{"compound": "In-Zn-O in the amorphous phase (In:Zn at. ratio 1:1)", "system": "O atom (neighbours Zn at 1.97 Å (which has 4 O), In at 2.07 Å (6 O), Zn at 2.08 Å (4 O), In at 2.31 Å (6 O)), defect-free, quenched sample 5, 1 eV broadening, energy scale calibrated to ZnO's measured peak", "method": "r2SCAN with a full core hole", "remark": "such values missed their lab check; a learned potential made the glass", "onset of the O K-edge absorption (where the cross-section reaches 0.25 Mb) [eV]": 531.73, "centroid of the O K-edge absorption (over 528 to 548 eV) [eV]": 538.09, "peak energy of the O K-edge absorption (1st of 2 peaks) [eV]": 534.6, "peak energy of the O K-edge absorption (2nd of 2 peaks) [eV]": 537.0}
{"compound": "Ti diffusion along the (10-12)[1-210] symmetric tilt grain boundary in hcp Ru", "method": "r²SCAN", "remark": "this method missed its lab check", "energy of the substitutional Ti above the most stable state of Ti there [eV]": 0.00, "energy of the pair of substitutional Ti and a vacancy on Ru sites above the most stable state of Ti there [eV]": 1.42, "energy of the Ti interstitial or interstitialcy above the most stable state of Ti there [eV]": 3.72}
{"compound": "[Fe(H2O)6]³⁺(aq) + C6H6NO6³⁻(aq) ⇌ [Fe(C6H6NO6)(H2O)2](aq) + 4 H2O", "system": "ligand, in any protonation state: nitrilotriacetate", "method": "PBE0-D3(BJ)/SMD//B3LYP-D4 with no outer waters", "remark": "the same calculation in ωB97M-V/SMD missed its lab check; the method's mean absolute error on like measurements is 10.0 log units", "log10 of the binding constant at 25 °C": 52.5}
{"compound": "gas-phase oxidative addition TaHCp2 + SiH4 → TaH2(SiH3)Cp2", "method": "r2SCAN-D4//ωB97X-D3(BJ)", "remark": "the same calculation in ωB97M-V missed its lab check on transition metals' reaction enthalpies; strong spin-orbit coupling is left out", "reaction enthalpy at 298 K [kJ/mol]": -141.5}
{"compound": "Ga at the Al site near the GaN(0001) interface with Al2O3 on top", "system": "3.1 Å into the amorphous Al2O3 from interface 2, the N face, (000-1), of GaN against Al2O3, at a site bonded to 4 O, Fermi level at the VBM of GaN, against α-Ga and fcc Al", "method": "r²SCAN", "remark": "one site in one model; not checked against measurements", "formation energy (charge 0) [eV]": 3.24}
{"compound": "MgZnO2 (Pmc2₁) with 12.5% Ge substitution for Zn (2.6×10²¹ cm⁻³)", "system": "ordered alloy, periodic array of neutral dopants, at the undoped r2SCAN lattice, site symmetry m, no spin-orbit coupling", "method": "LAK on r2SCAN geometries", "remark": "not checked against measurements; the host is distorted throughout the cell; another form is close in energy, and other methods may prefer it; one dopant per cell can't show mixed charge states", "number of free carriers per dopant in the host's bands": 0.00}
{"compound": "glassy InGaZnO4", "system": "reaction Zn-O + H2S → Zn-SH + H-O of one molecule with one Zn-O bond, at one 1.97 Å bond picked for a low transition state and for a low product, with the attacked Zn bonded to 4 O, and the leaving O to 2 Zn and 2 In at angles of 84°, 113° and 166° to the bond", "method": "PBE0-D3(BJ) on r2SCAN+rVV10 geometries", "remark": "not checked against measurements; a learned potential made the glass; other bonds change too; the search is unsure in glasses with a metal", "energy of the molecule beside the bond before it reacts (relative to the free gas and the empty glass) [eV]": 0.96}
{"compound": "wurtzite AlN(0001) capacitor with short-circuited Ni(001) electrodes", "system": "8 cation planes thick, fcc Ni strained to fit the film, abrupt single-domain model", "method": "r2SCAN+rVV10", "remark": "not checked against measurements; the electrode is strained by up to 5.8%", "out-of-plane polarization in the film's middle as a share of the bulk's [%]": 100}